Simulation summary

DFT (PBEsol) run on orthorhombic V₂Al [Cmcm], at a pressure of 3 GPa finished: volume = 13 Å³/atom